Computed values

anisotropic Eliashberg theory in r2SCAN run on scandium digermanide in #63, spin-orbit: if heavy finished: anisotropic Migdal–Eliashberg critical temperature T_c (r²SCAN, SOC-corrected where applicable) = 1.3 K
anisotropic Eliashberg theory in r2SCAN run on BeAl₄B₇ in #187, spin-orbit: if heavy finished: anisotropic Migdal–Eliashberg critical temperature T_c (r²SCAN, SOC-corrected where applicable) = 0.5 K
anisotropic Eliashberg theory in r2SCAN run on BaZn₂Ga₂ in #139, spin-orbit: if heavy finished: anisotropic Migdal–Eliashberg critical temperature T_c (r²SCAN, SOC-corrected where applicable) = 1.6 K
anisotropic Eliashberg theory in r2SCAN run on V6CoGa in Pm-3, spin-orbit: if heavy finished: anisotropic Migdal–Eliashberg critical temperature T_c (r²SCAN, SOC-corrected where applicable) = 20.6 K
anisotropic Eliashberg theory in r2SCAN run on Ti₅C₄H in #12 finished: anisotropic Migdal–Eliashberg critical temperature T_c (r²SCAN, SOC-corrected where applicable) = 0.0 K
anisotropic Eliashberg theory in r2SCAN run on rock-salt ZrN in Fm-3m, spin-orbit: if heavy finished: anisotropic Migdal–Eliashberg critical temperature T_c (r²SCAN, SOC-corrected where applicable) = 14.3 K
anisotropic Eliashberg theory in r2SCAN run on Li2AlB2 in R-3m, spin-orbit: if heavy finished: anisotropic Migdal–Eliashberg critical temperature T_c (r²SCAN, SOC-corrected where applicable) = 34.3 K
anisotropic Eliashberg theory in r2SCAN run on Sc3AsSe2 in Immm finished: anisotropic Migdal–Eliashberg critical temperature T_c (r²SCAN, SOC-corrected where applicable) = 0.2 K